DFT results

the gas-phase dissociative ionization e⁻ + Ru(C6H6)(C4H6) → Ru(C6H6)⁺ + 1,3-C4H6 + 2 e⁻ (ligand: butadiene) was studied in r2SCAN-D4//ωB97X-D3(BJ) (remark: not checked against measurements), where its thermochemical threshold at 0 K equals 9.97 eV.

the gas-phase dissociative ionization e⁻ + TiCp(OH)3 → Ti(OH)3 + Cp⁺ + 2 e⁻ was studied in B2GP-PLYP-D3(BJ)//ωB97X-D3(BJ) (remark: not checked against measurements), where its thermochemical threshold at 0 K equals 11.30 eV.

Within ωB97M-V//ωB97X-D3(BJ), the gas-phase reaction e + B(PH3) → B⁺ + PH3 + 2e (remark: not checked against measurements; a ground state's spin is unsure) is found to have a thermochemical threshold at 0 K of 8.63 eV.

the gas-phase dissociative electron attachment e⁻ + SeH(NMe2) → Se(NMe2) + H⁻ was studied in r2SCAN-D4//ωB97X-D3(BJ) (remark: not checked against measurements), where its thermochemical threshold at 0 K equals 1.93 eV.

Within ωB97M-V//ωB97X-D3(BJ), the appearance of F⁺ from gaseous AlOF under electron impact (co-products: AlO + 2 e⁻) (remark: not checked against measurements) is found to have a thermochemical threshold at 0 K of 23.31 eV.

Within PBE0-D3(BJ)//ωB97X-D3(BJ), the gas-phase dissociative electron attachment e⁻ + MeNH2 → CH2NH2 + H⁻ (parent molecule: methylamine) (remark: not checked against measurements) is found to have a thermochemical threshold at 0 K of 3.17 eV.

the gas-phase ion-pair formation e⁻ + GeMe2(OMe) → GeMe2⁺ + OCH3⁻ + e⁻ was studied in PBE0-D3(BJ)//ωB97X-D3(BJ) (remark: not checked against measurements), where its thermochemical threshold at 0 K equals 8.96 eV.

Within r2SCAN-D4//ωB97X-D3(BJ), the gas-phase dissociative ionization e⁻ + AlI2 → AlI + I⁺ + 2 e⁻ (remark: not checked against measurements) is found to have a thermochemical threshold at 0 K of 12.37 eV.